Simulation summary

| Compound | Space group | System | Functional | Remark | Result |
|---|---|---|---|---|---|
| cubic TlLiGeF₆ | F4̄3m | - | PET-MAD-S 1.6 (machine-learned potential) | - | lowest optical phonon at the zone centre (negative if imaginary) 90.96 cm⁻¹ |
| tetragonal AuFeHfSi₂ | I4̄m2 | - | DFT-r2SCAN | - | lowest optical phonon at the zone centre (negative if imaginary) 84.76 cm⁻¹ |
| tetragonal Pd₂Ni₂GeTa | P4mm | - | PET-OMat-S (machine-learned potential) | - | lowest optical phonon at the zone centre (negative if imaginary) 75.39 cm⁻¹ |
| orthorhombic Cu₃Co | Cmmm | - | PET-OMat-S (machine-learned potential) | - | lowest optical phonon at the zone centre (negative if imaginary) 117.6 cm⁻¹ |
| full-Heusler AlFe₂V | - | (001) plane strained biaxially by +0.5% | DFT-PBEsol | - | lowest optical phonon at the zone centre (negative if imaginary) 231.0 cm⁻¹ |
| trigonal Al₄B₂As₅Sb | P3m1 | - | DFT-PBEsol | - | lowest optical phonon at the zone centre (negative if imaginary) 34.23 cm⁻¹ |
| tetragonal Ca₂BaNP | P4/mmm | - | SevenNet-l3i5 (machine-learned potential) | - | lowest optical phonon at the zone centre (negative if imaginary) -140.3 cm⁻¹ |
| tetragonal InCoSc₂ | P4/mmm | - | DFT-PBEsol | - | lowest optical phonon at the zone centre (negative if imaginary) 103.1 cm⁻¹ |
| tetragonal AgZrHf | I4mm | - | DFT-PBEsol | - | lowest optical phonon at the zone centre (negative if imaginary) 111.9 cm⁻¹ |
| tetragonal Pb₂ZrCaO₆ | P4mm | - | MACE-MPA-0 (machine-learned potential) | doubtful: it relaxed to a cell whose proportions differ from the given one's by over 8% | lowest optical phonon at the zone centre (negative if imaginary) -63.76 cm⁻¹ |
| hexagonal PdCaO₃ | P6₃/mmc | - | SevenNet-0 (machine-learned potential) | - | lowest optical phonon at the zone centre (negative if imaginary) -212.4 cm⁻¹ |
| BaVNiP2 | I-4m2 | - | DFT-PBEsol | - | lowest optical phonon at the zone centre (negative if imaginary) 90.63 cm⁻¹ |
| monoclinic Sn₄Ag₂Au | C2/m | - | DFT-PBEsol | - | lowest optical phonon at the zone centre (negative if imaginary) 40.75 cm⁻¹ |
| trigonal Sc₂O₂Se | P3̄m1 | - | DFT-PBEsol | - | lowest optical phonon at the zone centre (negative if imaginary) 149.8 cm⁻¹ |
| NbSeBr2 | C2 | - | MACE-MPA-0+D3(BJ) (machine-learned potential) | doubtful: it relaxed to a cell whose proportions differ from the given one's by over 8% | lowest optical phonon at the zone centre (negative if imaginary) 54.78 cm⁻¹ |
| tetragonal Ga₃Ag₄CdSr₂ | P4̄m2 | - | PET-OMAD-S (machine-learned potential) | - | lowest optical phonon at the zone centre (negative if imaginary) 44.25 cm⁻¹ |
| orthorhombic Pt₂Co₄TaTi | Pmm2 | - | EAM (force field) | - | lowest optical phonon at the zone centre (negative if imaginary) 96.31 cm⁻¹ |
| orthorhombic VCaS₃ | Cmc2₁ | - | SevenNet-0 (machine-learned potential) | - | lowest optical phonon at the zone centre (negative if imaginary) -89.47 cm⁻¹ |
| monoclinic Pt₃Co₂Fe | Cm | - | MACE-MPA-0 (machine-learned potential) | doubtful | lowest optical phonon at the zone centre (negative if imaginary) 38.77 cm⁻¹ |
| Ga4AlInN6 | Cmmm | +1.6% uniaxial strain along [001] | GFN1-xTB (tight binding) | - | lowest optical phonon at the zone centre (negative if imaginary) -106.2 cm⁻¹ |
| orthorhombic Sn₃Pd₂RhY₂La | Amm2 | - | MACE-MPA-0 (machine-learned potential) | - | lowest optical phonon at the zone centre (negative if imaginary) 80.46 cm⁻¹ |
| Cr3Co | Pm-3n | - | DFT (LDA) | doubtful | lowest optical phonon at the zone centre (negative if imaginary) 155.7 cm⁻¹ |
| AsCl3 | R-3 | at 6 GPa | HSE06+D3 | - | lowest optical phonon at the zone centre (negative if imaginary) 79.29 cm⁻¹ |
| Sr2ZrHfO6 | C2/m | - | DFT-PBEsol | - | lowest optical phonon at the zone centre (negative if imaginary) 73.88 cm⁻¹ |
| rhombohedral Zn₃CdS₂Te₂ | R3m | - | SevenNet-0 (machine-learned potential) | - | lowest optical phonon at the zone centre (negative if imaginary) 17.02 cm⁻¹ |
| tetragonal CBrN | P4/nmm | P = 1.5 GPa | rVV10 | - | lowest optical phonon at the zone centre (negative if imaginary) 80.09 cm⁻¹ |
| hexagonal In₂NiZr₆ | P6̄2m | - | SevenNet-l3i5 (machine-learned potential) | - | lowest optical phonon at the zone centre (negative if imaginary) 58.12 cm⁻¹ |
| monoclinic Al₄BAs₃Sb₂ | Cm | - | DFT-PBEsol | - | lowest optical phonon at the zone centre (negative if imaginary) 62.90 cm⁻¹ |
| tetragonal In₄NiPd | P4/mmm | - | DFT-PBEsol | - | lowest optical phonon at the zone centre (negative if imaginary) 81.82 cm⁻¹ |
| orthorhombic ZnCa₂O₃ | Immm | - | DFT-PBEsol | - | lowest optical phonon at the zone centre (negative if imaginary) -119.8 cm⁻¹; mean electronic relative permittivity 4.376; long-wavelength refractive index (mean over directions) 2.092 |
| hexagonal GaCuHf | P6̄2m | - | DFT-PBEsol | - | lowest optical phonon at the zone centre (negative if imaginary) 95.70 cm⁻¹ |
| Bi3SbSeTe5 | R3m | - | PET-OMat-S+D3(BJ) (machine-learned potential) | - | lowest optical phonon at the zone centre (negative if imaginary) 18.37 cm⁻¹ |